{"compound": "nickel monosilicide", "space_group": "Pnma", "system": "substrate-free layer, 1.17 nm thick, parallel to the (010) plane, 7 atomic planes, ordered array of 3.5 Cl adatoms per nm² on the upper surface, at 300 K, current flow in the [100] direction, resolved by projecting onto atom-centered spheres", "method": "r2SCAN", "fraction of the ballistic conductance carried by the adsorbed Cl atoms [%]": 0.7, "ballistic conductance projected onto layer 1 from the top (Ni + Si), normalized to the total [%]": 16.0, "ballistic conductance projected onto layer 2 from the top (Ni + Si), normalized to the total [%]": 12.7, "ballistic conductance projected onto layer 3 from the top (Ni + Si), normalized to the total [%]": 12.5, "ballistic conductance projected onto layer 4 from the top (Ni + Si), normalized to the total [%]": 12.6, "ballistic conductance projected onto layer 5 from the top (Ni + Si), normalized to the total [%]": 12.6}
{"compound": "Ir(CH2CHCH2)3* → Ir(CH2CHCH2)2* + CH2CHCH2* on NH-precovered Ir(111) (3.7 NH/nm²)", "system": "1.61 nm² surface supercell", "method": "RPBE//rev-vdW-DF2", "remark": "counts from the reactant's rearranged layer; the top may be too high, as its layer is in a higher form than the reactant's; the search may have missed a lower arrangement of the layer; any barrier to entering the layer is left out; DFT didn't follow the whole path; the saddle is mainly another motion than the bond's breaking", "apparent activation energy relative to the gas-phase reactant [eV]": 1.83}
{"compound": "adsorbate-free Ru(0001)", "system": "band of the symmetric Ru-F stretch of F bonded to three Ru (2 modes per cell) at the reacting site after the step WF5* → WF4* + F* (earlier: WF6 dissociates at its bond to F), 1.0 nm² supercell", "method": "r2SCAN+rVV10", "remark": "the product may have lower forms", "average bond length for the stretching mode [angstrom]": 2.243, "Cartesian IFC between the bonded atoms in the bond direction [eV/Å²]": 2.2}
{"compound": "m-zirconia", "system": "pair made of a strontium dopant on a zirconium site and a silicon dopant on a zirconium site, energetically preferred configuration in each charge state", "method": "r2SCAN", "remark": "not checked against measurements", "lowest eigenvalue of the elastic dipole tensor in charge state -2, with the Fermi level at the VBM (positive for lattice expansion) [eV]": 15.6, "elastic dipole tensor, middle principal component, q = -2, E_F at VBM, positive if the defect expands the lattice [eV]": 22.3, "elastic dipole tensor, max. principal value (q = -2, E_F at VBM, > 0 for expansion) [eV]": 30.8}
{"compound": "SiO2-covered GaN(1-100)", "system": "Si atom (bonded to 3 O at 1.61 to 1.63 Å and 1 Si at 2.41 Å; 1.2 Å from the defect's centre; 4.6 Å into the amorphous SiO2 from the interface) at an O vacancy (charge 0; 4.3 Å into the amorphous SiO2 from the interface) in a stack", "method": "r2SCAN ΔSCF on HSE06 geometries", "remark": "atoms' shifts narrowly missed their lab check; one small model of the interface; the frozen core made Si's shifts 12% too large in test molecules", "Si 2p binding energy shift relative to the average inside the defect-free amorphous SiO2 [eV]": -0.95}
{"compound": "V_O–2H complex near the Si4O5N2/Si(001) interface", "system": "1.5 Å into the a-Si4O5N2 from interface 1", "method": "HSE06", "remark": "one site in one model; shallow levels aren't counted", "equilibrium charge state for any Fermi level position in the Si gap [e]": 0.00}
{"compound": "tetragonal perovskite barium titanate", "system": "potassium interstitial defect", "method": "HSE06 + a hydrogenic model with r2SCAN's band mass", "remark": "the perfect host is probably unstable at 0 K; a lower state may be missing; the host's gap is unsure; this method missed its lab check", "trap level E_t − E_v (+/0) [eV]": 3.35, "trap depth E_c − E_t (+/0) [eV]": 0.00}
{"compound": "SiCl2N(CH3)2 on the Sc/Si-terminated ScSi(010) surface (c < a < b setting)", "method": "rev-vdW-DF2", "remark": "some starts fell apart, so it may be short-lived", "total net Bader charge summed over the adsorbate atoms [e]": -1.05, "adsorption-induced work function change at a coverage of one adsorbate per 1.16 nm² [eV]": 0.68, "highest harmonic wavenumber of the adsorbate [cm^-1]": 3031}